r²SCAN predicts that BeCd3S4 (P-43m, No. 215) has a volume of 22.1 Å³/atom.